First-principles data

Formula & System & Method & Work function Φ [eV] \\
\hline
Sc3SiN & (100) film, about 9 Å thick (on the ordered crystal's own axes), with In for the outermost Sc & HSE06 & 3.85 \\